Simulation summary

With r²SCAN, we obtain for an O atom (bonded to 2 Ga and 1 Zn; 2.72 Å from the defect) at interstitial H (charge -1; as a hydroxyl; nearest metals Zn at 2.4 Å, Zn at 2.5 Å, Ga at 2.5 Å, Ga at 2.8 Å and In at 3.2 Å) in amorphous In-Ga-Zn-O (In:Ga:Zn = 1:1:4) (remark: not checked against measurements; a learned potential made the glass; it may ionize in a larger cell; metals trap two of the electrons, and in HSE06 such forms are almost never as stable as charge +1; includes a lasting rearrangement of the glass; without the cell's charged background, about 0.2 eV higher per unit of positive charge; with the core hole its sign may differ) an initial-state O 1s binding-energy shift (relative to its element's mean in the defect-free film) of 0.05 eV and an initial-state O 1s binding-energy shift (relative to the same atom without the defect) of 0.03 eV.
With HSE06, we obtain for F on O's site in amorphous In-Ga-Zn oxide (In:Ga:Zn = 1:1:2) (mean over sites) (remark: a learned potential made the glass; not checked against measurements) a reaction energy of filling the O vacancy (negative if favourable) (from ½F2, charge 0 when empty and +1 when filled, Fermi level at the conduction band minimum) of -4.03 eV and a reaction energy of filling the O vacancy (negative if favourable) (from ½F2, charge +2 when empty and +1 when filled, Fermi level at the conduction band minimum) of -4.52 eV.